Calculated properties

| compound | space group | case | method | remark | E_f [eV] |
|---|---|---|---|---|---|
| Y2Sc3InN6 | C2 | neutral Sc vacancy (site 3 of 3), 36-atom cell, from the pure elements | HSE06 | doubtful: it includes the strain energy of another functional's geometry | 11.04 |
| AgGaBr₂I₂ | P1 | neutral Ga-on-Br antisite (Ga_Br) (site 1 of 2), pure-element reservoirs, 30-atom supercell | PBEsol | - | 2.46 |
| Hf₂TaSe₆ | - | neutral Ta-on-Hf antisite (Ta_Hf) in a sheet, pure-element reservoirs, 36-atom supercell | vdW-DF2 | doubtful: it includes the strain energy of another functional's geometry | 1.55 |
| CsUAgSe₃ | Cmcm | neutral vacancy on the U sublattice (V_U), pure-element reservoirs, 36-atom supercell | HSE06 | doubtful: it includes the strain energy of another functional's geometry | 7.11 |
| MgZn₇S₄Se₄ | P3m1 | neutral vacancy on the S sublattice (V_S) (site 1 of 4), pure-element reservoirs, 48-atom supercell | r2SCAN+D3(BJ) | doubtful: it includes the strain energy of another functional's geometry | 4.50 |
| Pt₃CuAl₆ | P3m1 | neutral Pt self-interstitial (Ptᵢ), pure-element reservoirs, 40-atom supercell | r2SCAN-L | doubtful: it includes the strain energy of another functional's geometry | -1.37 |
| PdSn₂ | Fm-3m | neutral vacancy on the Sn sublattice (V_Sn), Pd-rich environment, 24 atoms per supercell | optB88-vdW | doubtful: it includes the strain energy of another functional's geometry | 0.19 |
| Mg₃Zn₄S₂Se₅ | R3m | neutral vacancy on the Zn sublattice (V_Zn) (site 3 of 4), pure-element reservoirs, 42-atom supercell | r2SCAN+D3(BJ) | doubtful: it includes the strain energy of another functional's geometry | 4.13 |